Computed values

1. one Mo adatom on TiN(111) fully covered with NH at the bulk-continuation N sites: rev-vdW-DF2 (remark: the same calculation in r2SCAN+rVV10 missed its lab check on metal adatoms; the adatom is metastable, as it's lower once it enters or rearranges the surface; it has partly or wholly broken a bond of the surface; an idealized termination) ΔE_ads from the free atom (negative = exothermic) -4.813 eV